Calculated properties

RbCdAs (P4/nmm), on the lattice of KCdAs; evGW0@r2SCAN; computed band gap 1.08 eV
RhSbSe (P2<sub>1</sub>3, no. 198); r2SCAN+rVV10; average volume per atom 19.9 Å3/atom
intermetallic ZrScFePd (I4/mmm, no. 139); r2SCAN+SOC; average DOS within approximately ±0.4 eV of the Fermi level 0.679 states/eV per atom; maximum atom-resolved spin moment 1.753 μ_B; largest magnitude of the atomic orbital moment μ<sub>L</sub> 0.027 μ_B
Y<sub>2</sub>Ni<sub>4</sub>Si<sub>2</sub>AsP (Amm2, no. 38); rMS-RPBEl; average DOS within approximately ±0.4 eV of the Fermi level 0.480 states/eV per atom; energy of mixing ΔE<sub>mix</sub> (reference states: YNi<sub>2</sub>SiP and YNi<sub>2</sub>SiAs, both in space group I4mm) -0.325 meV/atom
Al<sub>3</sub>GaP<sub>2</sub>AsSb (Pmm2, no. 25); PET-MAD-S 1.6+D3(BJ) (machine-learned potential); E<sub>f</sub> -0.47 eV per atom
CsKCaH4 (I4mm); mTASK; electron band mass 0.91 m₀
ScTiCu<sub>4</sub>ZnAl (P4/mmm, no. 123); LAK; E<sub>f</sub> -0.28 eV per atom
CsLiGeF<sub>6</sub> (P312, no. 149); SevenNet-l3i5 (machine-learned potential); C44 12.15 GPa; Hill-averaged Poisson ratio 0.296; longitudinal wave speed c<sub>L</sub> in a polycrystal 3.514 km/s; shear sound speed (polycrystalline) 1.893 km/s; elastic Debye temperature θ<sub>D</sub> 242.2 K
BaSrAsI (R3m, no. 160), (11-20)-plane biaxial strain: -1.6%; DD-RSH-CAM; computed band gap 2.42 eV
cadmium mercury zinc sulfide Cd<sub>2</sub>HgZn<sub>3</sub>S<sub>6</sub> (P3m1, no. 156), (10-10)-plane biaxial strain: -1%; GGA-PBEsol; computed band gap 0.82 eV
Y<sub>2</sub>O<sub>2</sub>Se (P-3m1, no. 164), -2% [11-20] uniaxial strain; GGA-PBEsol; average volume per atom 16.7 Å3/atom
cesium lead aluminum chloride CsPbAlCl<sub>6</sub> (P312, no. 149); DD-r2SCANH; computed minimum direct band gap 6.951 eV
alpha-quartz SiO<sub>2</sub>, +1.5% [0001] uniaxial strain; r²SCAN; mean transverse strain ε<sub>trans</sub> -0.154 %
potassium magnesium zirconium sulfide K<sub>2</sub>MgZrS<sub>4</sub> (P2/m, no. 10); r²SCAN; computed minimum direct band gap 1.560 eV
KCu<sub>2</sub>SbSe<sub>4</sub> (I-42m, no. 121); r²SCAN; lowest zone-center optical phonon frequency (negative if imaginary) 21.99 cm-1
intermetallic Pt<sub>2</sub>Cu<sub>3</sub> (R-3m, no. 166); MACE-MPA-0 (machine-learned potential); average volume per atom 13.7 Å3/atom